{"compound": "Mn3Ni10O16", "space_group": "C2/m, monoclinic", "method": "r²SCAN+U", "total magnetic moment per atom [μB/atom]": 0.10}
{"compound": "Zr3Si2", "space_group": "P4/mbm", "method": "DFT-r2SCAN", "total magnetic moment per atom [μB/atom]": 0.00}
{"compound": "PdSiSe", "space_group": "Pca2_1, orthorhombic", "method": "r²SCAN+rVV10", "total magnetic moment per atom [μB/atom]": 0.00}
{"compound": "Al2Ni8Si", "space_group": "Cmmm, orthorhombic", "method": "DFT-r2SCAN", "remark": "the magnetic order is undecided", "total magnetic moment per atom [μB/atom]": 0.12}